Computed values

formula; space group; system; functional; remark; result
Cl-precovered Mo(321) (7.2 × 10¹⁴ Cl cm⁻²): H2* → 2 H*; -; surface cell area 1.11 nm²; optB88-vdW//rev-vdW-DF2; not checked against measurements; reaction energy with each species adsorbed separately -0.87 eV
hexagonal La2O3(0001) hydroxylated to 10.0 OH groups/nm²; -; "surface O atom (bonded to H and 2 La, and to Zr of the adsorbate; 0.2 Å above the adsorbate-free surface's top heavy atom) beside the adsorbed product of the step O-Zr(NEtMe)3* + H2O → O-Zr(NEtMe)2(OH)* + HNEtMe (earlier: Zr(NEtMe)4 binds at O-H and loses NEtMe as HNEtMe), surface concentration Γ = 0.83 nm⁻²"; HSE06 ΔSCF on r2SCAN+rVV10 geometries; "its lab check passed, but had no case like this; one of several forms of this termination; the surface is metastable, as it has a lower form; the product may have lower forms; a little less sure, as it converged slowly"; BE(O 1s) relative to E_vac of the surface prior to adsorption (single-line experimental calibration) 534.94 eV
Hf; #194; interstitial chlorine diffusion; PBEsol on rescaled r2SCAN geometries; not checked against measurements; "Em in the (001) plane (w/o ZPE) 1.85 eV; diffusion barrier in the (001) plane with r2SCAN zero-point correction 1.82 eV"
gaseous TaMe; -; name: methyltantalum; binary-encounter-Bethe (BEB) theory on G0W0 levels//ωB97X-D3(BJ); not checked against measurements; "maximum total EI cross section 11.1 Å²; electron energy at the ionization cross section maximum 54 eV"
the gas-phase abstraction MoH2(EtCp)2 + H → MoH(EtCp)2 + H2; -; -; ωB97X-D3(BJ); -; "Hirshfeld charge q(Mo) in the first product 0.36 e; bond length d_H-H (new bond in product 2) 0.76 angstrom; bond order (Mayer) of the H-H bond created in the second product 1.00"
freestanding (001)-oriented monoclinic HfO2 (P21/c) thin film with a thickness of 6 cation layers; -; (2×1) slab cell, clean, 2 Dy-for-Hf substitution and 1 V_O per 53 Å² surface unit cell, dopants in the surface cation plane; r2SCAN+rVV10; this method missed its lab check; segregation energy of dysprosium relative to the middle of the film, negative if favourable -1.122 eV per Dy
C_O in the TiN(001)/a-Al2O3/TiN(001) stack with 5.2 excess O per nm²; -; 8.7 angstrom from the electrode's outer atomic plane at interface no. 1, inside non-crystalline Al2O3, bonding partners 3 Al, 8.6×10¹³ per square centimetre; LAK; "one site in one model; includes another atom's leaving its site; includes a wider rearrangement of the stack; a lone defect's would differ; not checked against measurements"; formation energy at the electrode Fermi level, referenced to graphite and molecular O2 8.78 eV
a rearranged form of hydroxylated tetragonal SrTiO3(001), SrO-ended, with OH that bridge two Sr and lattice OH, after adsorbing 0.8 HF per nm²; -; 1.21 nm² cell; r2SCAN+rVV10; "a rebuilt layer, which a real surface needn't reach; from a provisional projection"; "⟨ICOHP⟩ of intact O–Sr back bonds, before modification, surface O sites taking up 1 added H -1.11 eV; post-modification mean ICOHP of surviving back bonds to Sr at surface O bonded to 1 added H -0.87 eV"
Ge; #227; 30° Shockley partial dislocation with an Fe interstitial, Burgers vector 1/6⟨112⟩, line along ⟨110⟩, glide plane (111), core structure: glide set, with its core atoms paired along the line, one defect per 16.1 Å of line; r2SCAN meta-GGA; -; "nearest-neighbor distance of Fe in bulk, q = +1 2.51 angstrom; net charge on the iron atom from Löwdin population analysis, for the bulk defect with total charge +1 0.82 e; local magnetic moment of Fe in the bulk host, charge state +1 (Hirshfeld partitioning) 2.67 μB"
hydroxyl-terminated α-Al2O3(0001), 15.3 bridging OH per nm²; -; "reaction O-H* + (O)2MoCl3* → (O)3MoCl2* + HCl (later ligand exchange; following O-H* + MoCl5 → O-MoCl4* + HCl and then O-H* + O-MoCl4* → (O)2MoCl3* + HCl; the grafted Mo is bonded to two O and one OH of the surface), 1.37 nm² surface cell"; transition-state theory on HSE06-D3(BJ)//r2SCAN+rVV10; "r2SCAN+rVV10 missed its lab check on barriers; a higher saddle may lie on the way; the products lie above the transition state"; "log₁₀ of the first-order rate constant for barrier crossing at 100 °C, in s⁻¹ 5.4; log₁₀ of the first-order rate constant for barrier crossing at 200 °C, in s⁻¹ 6.9; log₁₀ of the first-order rate constant for barrier crossing at 300 °C, in s⁻¹ 7.8; log₁₀ of the first-order rate constant for barrier crossing at 400 °C, in s⁻¹ 8.5"
gaseous BClBr; -; name: bromochloroboron; G0W0@ωB97X-D3(BJ)//ωB97X-D3(BJ); not checked against measurements; "EB of occupied level 7 (numbered from the HOMO, degenerate levels grouped) 14.8 eV; EB of occupied level 8 (numbered from the HOMO, degenerate levels grouped) 16.9 eV; EB of occupied level 9 (numbered from the HOMO, degenerate levels grouped) 17.3 eV; EB of occupied level 10 (numbered from the HOMO, degenerate levels grouped) 25.0 eV; EB of occupied level 11 (numbered from the HOMO, degenerate levels grouped) 26.6 eV"
β-Ga2O3(010), hydroxylated, terminal OH 5.8 nm⁻², bridging OH 5.8 nm⁻²; -; reaction O-H* + In(acac)3 → O-In(acac)2* + Hacac (first ligand exchange), 1.37 nm² surface cell; r2SCAN+rVV10; -; ΔE_ZPE of the overall reaction, from separated reactants to separated products -0.01 eV
cyclo[C(CC)CHCHCHCH]* → cyclo[C(CC)CCHCHCH]* + H* on Al/Ru-terminated RuAl(110); -; -; r2SCAN+rVV10//rev-vdW-DF2; "not checked against measurements; the slab's lower magnetic state isn't used"; reaction energy with each species adsorbed separately -0.19 eV
Ta2C; #164; vacancy-mediated migration of indium, occupying the Ta lattice site, associated with a missing Ta atom; PBEsol on r2SCAN geometries; not checked against measurements; vacancy–solute binding energy, positive for attraction 1.05 eV
single F-for-O substitution in an amorphous oxide with cation composition In:Ga:Zn = 2:1:3; -; threefold O site in the pristine host, with Zn at 1.89 Å and In at 2.05 and 2.12 Å; HSE06 hybrid DFT; "a learned potential made the glass; not checked against measurements; one site in one model"; Fermi level, counted upwards from the conduction band minimum, at which the ion takes two electrons and parts into a neutral O vacancy and a distant ion (charge +1) 0.97 eV
Al3Ru2; #139; bound P–vacancy pair, with the vacancy on the Ru site,, P with 4 Ru and 5 Al neighbors, one Al leaving its site to form the antisite Al_Ru, incl. vacancy formation, μ_P from PH3 consumed and H2 released, μ_Ru from pure Ru; PBEsol on rescaled r2SCAN geometries; not checked against measurements; "solution energy E_sol excluding zero-point energy 0.35 eV; dissolution energy with r2SCAN zero-point correction 0.17 eV"